We ran HSE06 on a (001) slab of cubic BaPdSn in P2₁3, No. 198 (thickness t = 7.1 Å) (remark: doubtful: it includes the strain energy of another functional's geometry) and found that its surface energy σ is 0.74 J/m^2.

When a (101) slab of tetragonal Sc₂HfRu₃ in P4/mmm, No. 123 (thickness t = 9.1 Å) is calculated with r²SCAN, the surface energy σ is 2.48 J/m^2.

When a (010) slab of orthorhombic Sn₂STe in Pmc2₁, No. 26 (thickness t = 9.2 Å) is calculated with PBEsol (remark: doubtful: the cells may differ in a second way, such as a distortion that only some of them made, so their differences needn't come from the stated change), the surface energy σ is 0.25 J/m^2.

We ran r²SCAN+SOC on the (110) surface of Sc5PtAu4 in P4/mmm (7.1 Å film) (remark: doubtful: it includes the strain energy of another functional's geometry) and found that its surface energy σ is 1.25 J/m^2.